Simulation summary

DFT-r2SCAN gives Sc₄Pd₂AuZn in R3̄m, no. 166 a mean net atomic charge of Sc from Bader analysis of 1.58 e, a mean net atomic charge of Pd from Bader analysis of -1.72 e, a mean net atomic charge of Au from Bader analysis of -1.85 e and a mean net atomic charge of Zn from Bader analysis of -1.05 e.
r2SCAN+U+rVV10 gives CoSb₂F₈ in C2/m, no. 12 a mean net atomic charge of Co from Bader analysis of 1.57 e, a mean net atomic charge of Sb from Bader analysis of 2.23 e and a mean net atomic charge of F from Bader analysis of -0.75 e.
DFT-r2SCAN predicts that K₄(O₂)F₆ in P1̄, no. 2 has a mean net atomic charge of K from Bader analysis of 0.89 e, a mean net atomic charge of O from Bader analysis of 0.30 e and a mean net atomic charge of F from Bader analysis of -0.69 e.
r2SCAN+U+rVV10 predicts that Mo2O5 in Pmmn has a mean net atomic charge of Mo from Bader analysis of 2.63 e and a mean net atomic charge of O from Bader analysis of -1.05 e.
DFT-r2SCAN predicts that LaPdAl₄Ge₂ in R3̄m, no. 166 has a mean net atomic charge of La from Bader analysis of 1.50 e, a mean net atomic charge of Pd from Bader analysis of -3.78 e, a mean net atomic charge of Al from Bader analysis of 1.70 e and a mean net atomic charge of Ge from Bader analysis of -2.26 e.
DFT-r2SCAN gives Sc₃Ir₂Zn in P4/mmm, no. 123 a mean net atomic charge of Sc from Bader analysis of 1.59 e, a mean net atomic charge of Ir from Bader analysis of -1.83 e and a mean net atomic charge of Zn from Bader analysis of -1.11 e.
DFT-r2SCAN gives Ti₃Zn₂N in P4₁32, no. 213 a mean net atomic charge of Ti from Bader analysis of 1.24 e, a mean net atomic charge of Zn from Bader analysis of -0.92 e and a mean net atomic charge of N from Bader analysis of -1.89 e.
r2SCAN+rVV10 predicts that C13H10N2O4 in P-1 has a mean net atomic charge of C from Bader analysis of 0.03 e, a mean net atomic charge of H from Bader analysis of 0.09 e, a mean net atomic charge of O from Bader analysis of -0.50 e and a mean net atomic charge of N from Bader analysis of 0.35 e.
DFT-r2SCAN gives RbLiSeF₆ in P312, no. 149 a mean net atomic charge of Rb from Bader analysis of 0.94 e, a mean net atomic charge of Li from Bader analysis of 0.92 e, a mean net atomic charge of Se from Bader analysis of 2.33 e and a mean net atomic charge of F from Bader analysis of -0.70 e.
DFT-r2SCAN gives Sr₄Au₃Ge in Pmm2, no. 25 a mean net atomic charge of Sr from Bader analysis of 1.35 e, a mean net atomic charge of Au from Bader analysis of -1.34 e and a mean net atomic charge of Ge from Bader analysis of -1.38 e.
DFT-r2SCAN gives Zr₃PdS in Cmcm, no. 63 a mean net atomic charge of Zr from Bader analysis of 1.33 e, a mean net atomic charge of Pd from Bader analysis of -2.16 e and a mean net atomic charge of S from Bader analysis of -1.82 e.
DFT-r2SCAN gives InNbO₃ in R3̄, no. 148 a mean net atomic charge of In from Bader analysis of 0.84 e, a mean net atomic charge of Nb from Bader analysis of 2.81 e and a mean net atomic charge of O from Bader analysis of -1.22 e.